Crystal  Space group  System  Method  Remark  Result
NiCl₂(101̄4) with one added NiCl₂ unit  -  reaction Ni* + 2 Cl* + DME(g) → NiCl2(DME)(g) (DME = 1,2-dimethoxyethane) at the added Ni atom (originally bonded to 4 Cl), simulation cell with a 1.44 nm² cross-section parallel to the surface  ωB97M-V//r2SCAN+rVV10  not checked against measurements  ΔE_rxn per atom removed (overall reaction) -0.05 eV
SiH₃SiH₂SiH₂ coadsorbed with a pre-existing acetylacetonate adlayer (1.9 acac per nm²) on a Ni/Si-terminated NiSi(111) slab  -  1.54 nm² cell, acac: acetylacetonate  RPBE//rev-vdW-DF2  the same calculation in rev-vdW-DF2 missed its lab check on clean surfaces  reaction energy of formation from gaseous SiH₄ and gaseous H₂ 0.19 eV
V₂AlC  P6₃/mmc, no. 194  Nb_{V} defect  DFT (r2SCAN)  not checked against measurements  solution energy of Nb relative to bulk Nb and bulk V 0.34 eV
a shorted capacitor of tetragonal (P4mm) PbTiO3 (001) between Rh(001) electrodes  -  16 cation planes thick, ending in TiO2 below and PbO above, fcc Rh strained to fit the film, abrupt single-domain model, polarized away from the top interface  r2SCAN+rVV10  not checked against measurements  through-thickness strain in the middle of the film relative to bulk strained to the same in-plane lattice -2.8 %; mean out-of-plane polar shift between the cation and anion sublattices in the bulk 0.41 Å
low-cristobalite SiO₂(101) with 4.9 single silanol groups per square nanometre  -  reaction O-Zr(NEtMe)3* + O3 → O-Zr(NEtMe)2(NMeCHMe-OOOH)* (oxidant's insertion; following O-H* + Zr(NEtMe)4 → O-Zr(NEtMe)3* + HNEtMe; the grafted Zr is bonded to one O and one OH of the surface), cell cross-section 1.63 nm² parallel to the surface  transition-state theory on rev-vdW-DF2//r2SCAN+rVV10  not checked against measurements; a higher saddle may lie on the way; a spin crossing wasn't calculated; an electron probably moves on adsorption; its electronic state is in doubt; one determinant describes ozone poorly; the surface has already gained unpaired spins  log10 k_ads→TS (k in s⁻¹) at 100 °C 10.5; log10 k_ads→TS (k in s⁻¹) at 200 °C 11.1; log10 k_ads→TS (k in s⁻¹) at 300 °C 11.4; log10 k_ads→TS (k in s⁻¹) at 400 °C 11.7
m-ZrO₂(1̄11), initially bare, θ(HBr) = 10.5 nm⁻²  -  simulation cell with a 1.33 nm² cross-section parallel to the surface  r2SCAN+rVV10  a rebuilt layer, which a real surface needn't reach  mean Bader charge of added Br bonded to 1 Zr -0.65 e
GaSb  F4̄3m, no. 216  [100] compression with full transverse and shear relaxation  DFT-PBEsol  -  true stress in compression at 0.8% strain 0.46 GPa; true stress in compression at 2% strain 1.12 GPa; true stress in compression at 4% strain 2.15 GPa; true stress in compression at 6% strain 3.07 GPa; true stress in compression at 8% strain 3.81 GPa; true stress in compression at 10% strain 4.36 GPa
Rh(111) (clean surface)  -  ordered monolayer of the phosphonic acid C4H11O3P (R-PO(OH)2 → RPO3H* + ½ H2, R = butyl), 3.22 × 10¹⁴ molecules/cm², 1 per cell  rev-vdW-DF2  this kind of calculation missed its lab check; such changes were mostly too negative  coating-induced work function change -1.37 eV
CH₃OH(ad) → CH₃O(ad) + H(ad) on Mo(110) with toluene precoverage 1.1 nm⁻²  -  1.75 nm² of surface per periodic cell  r2SCAN+rVV10//rev-vdW-DF2  not checked against measurements  reaction energy with each species adsorbed separately -1.75 eV
polar HfO₂ (Pca2_1, No. 29) with 12.5% La occupancy of the cation positions, the dopants grouped on adjoining sites and 3.12% of the O positions left empty to compensate  -  tetragonal-phase-mediated homogeneous ferroelectric switching, Hf₂₈La₄O₆₂ supercell, zero external stress  r2SCAN+rVV10  the polar phase is strongly distorted  transition-state volume per cation 34.48 Å3; computed band gap E_g (at the transition state) 4.60 eV
aqueous cleavage of the Si-O bond of Si-OH at a bridgehead of the cage Si(OSiH2O)3SiH (a cluster model of SiO2) by OH⁻  -  explicit solvation by 3 further H2O, 1 mol dm⁻³ etchant, by an associative mechanism  PBE0-D3(BJ)/SMD//B3LYP-D4  this method missed its lab check  ΔG_RC relative to isolated reactants (T = 25 °C) -15.4 kJ mol⁻¹; free energy of TS1 (Si–O formation with H transfer) relative to the isolated reactants at 25 °C 51.4 kJ mol⁻¹; Gibbs free energy change for forming the intermediate adduct from the separated reactants at 25 °C 9.7 kJ mol⁻¹; Gibbs energy of the Si–O cleavage transition state (TS2) at 25 °C measured from the reactants at infinite separation 56.3 kJ mol⁻¹; Gibbs free energy of the product complex relative to the separated reactants at 25 °C -16.1 kJ mol⁻¹
Ru  P63/mmc  randomly placed Zn atoms on Ru sites, 3.1 per 100 lattice sites  DFT-PBEsol  -  density ρ 12.5 g/cm^3; volume change relative to the perfect crystal with the same number of lattice sites (uncertainty at least 0.5 percentage points) 0.0 %
a-InGaZnO₄ cooled at a rate of 3 × 10¹² K/s  -  O atom (bonded to 1 In and 2 Ga; 2.94 Å from the defect) at an O vacancy (charge +2; the missing O was bonded to 1 In, 1 Ga and 1 Zn; nearest metals In at 2.1 Å, Ga at 2.4 Å, Zn at 2.7 Å, Ga at 3.6 Å and Ga at 3.7 Å)  LAK on r2SCAN geometries  such values missed their lab check; a learned potential made the glass; includes a lasting rearrangement of the glass  C_Q (e²qQ/h) of ¹⁷O 5.19 MHz
a-InGaZnO (In:Ga:Zn = 2:3:1)  -  nearest metal to an H on metal at interstitial H (charge -1)  r2SCAN ΔSCF  not checked against measurements; a learned potential made the glass; some sites aren't minima in HSE06; some sites include a lasting rearrangement of the glass; most sites probably have a lower form  In 3d XPS BE shift variability between sites where the probed atom is In (1 SD, n = 11) 0.34 eV
TiCl(OH)₄(H₂O)²⁻ (aq)  -  octahedral, one unpaired electron  ωB97M-V/SMD//B3LYP-D4 with 12 explicit outer waters  -  summed IAO partial charge of the outer waters -0.67 e
a-InGaZnO (In:Ga:Zn = 3:2:1)  -  In atom (neighbours O at 2.05, 2.11, 2.13, 2.13 and 2.64 Å; nearest metal In at 3.21 Å; 2.4 Å from the defect) at an O vacancy (charge +2; the missing O was bonded to 2 In, 1 Ga and 1 Zn; nearest metals In at 2.4 Å, In at 2.5 Å, Ga at 2.6 Å, Zn at 2.9 Å and Zn at 3.0 Å)  DFT (r2SCAN)  such values missed their lab check, which had only other elements; a learned potential made the glass  ¹¹⁵In NQCC (C_Q) -257 MHz; electric field gradient asymmetry parameter 0.41
beta-MoSi₂  P6₂22, no. 180  Ptᵢ defect  hybrid DFT (HSE06)  this charge state isn't settled  nearest-neighbour Pt–Si distance, charge state 0 2.16 Å; nearest-neighbour Pt–Si distance, charge state -2 2.17 Å
the reaction SiH3CH3* → CH3* + SiH3* on Co/Si-terminated CoSi(100) precovered with 3.2 Me-amd per nm²  -  1.56 nm² cell, Me-amd: N,N'-dimethylacetamidinate  RPBE//rev-vdW-DF2  the layer has a lower arrangement that the search missed  activation energy of the reverse reaction from the separately adsorbed products 1.42 eV; E_TS relative to the gas-phase reactant 2.45 eV
alpha-Al2O3  R-3c  Y on Al's site next to a vacancy of O, charge -1, spin 1/2, about C1 symmetry  hybrid DFT (HSE06)  -  integrated spin density summed over all Al sites 0.38 electrons; integrated spin density summed over all O sites 0.26 electrons; integrated spin density summed over all Y sites 0.36 electrons
4H-SiC  -  nearest-neighbor Ti_{Si}–P_{Si} pair, 4H polytype, charge 0, spin 1/2, on the quasi-cubic site of Si and the quasi-cubic site of Si, about C1 symmetry, nucleus: Si with 4 C at 1.84 to 1.90 Å, 3.19 Å from the atom with the most spin  DD-PBE0 on HSE06 geometries  the isotropic part lacks core polarization  isotropic hyperfine constant a(²⁹Si) -33.5 MHz; anisotropic part b of the silicon-29 hyperfine interaction (where A∥ = a + 2b) -1.24 MHz
gaseous ZnEt(iPr)  -  name: ethyl(isopropyl)zinc  G0W0@ωB97X-D3(BJ)//ωB97X-D3(BJ)  not checked against measurements  binding energy of occupied level 8, counted from the highest, with levels of like energy grouped 14.2 eV; binding energy of occupied level 9, counted from the highest, with levels of like energy grouped 14.7 eV; binding energy of occupied level 10, counted from the highest, with levels of like energy grouped 15.0 eV; binding energy of occupied level 11, counted from the highest, with levels of like energy grouped 16.3 eV; binding energy of occupied level 12, counted from the highest, with levels of like energy grouped 16.5 eV; binding energy of occupied level 13, counted from the highest, with levels of like energy grouped 18.8 eV
H-occupied O vacancy in amorphous In-Ge oxide with In:Ge = 5:1  -  averaged over sites, Fermi level at E_C, chemical potentials from ½O₂ and ½H₂  DD-PBE0  a learned potential made the glass; not checked against measurements  energy of formation for charge state +1 3.08 eV
solution-phase reaction CH₃C(O)OOH + SiF₃(CH₂SiH₃) → CH₃COOH + SiF₃(OCH₂SiH₃) (solvent: water)  -  1 M undissociated species in pure water, implicit solvent only  LC-ωPBE-D3(BJ)/SMD//B3LYP-D4  checked against only a few measurements  change in Gibbs energy on reaction at 25 °C -291.4 kJ mol⁻¹
Mo_i in amorphous La₂O₃  -  q = +1, mean over supercells  PBEsol on r2SCAN geometries  not checked against measurements; a learned potential made the glass; a saddle is unconfirmed; a lower path may be missing  effective migration barrier over 10 Å, measured from the lowest site 2.77 eV